Compound, Space group, Theory, Remark, Excess enthalpy over a mechanical mixture of Immm Ir2In2B and Immm Ir2In2Al [meV atom⁻¹]
Ir4In4AlB, C2/m, PBEsol, doubtful: the cell and its end members may not have kept one structure, -23.18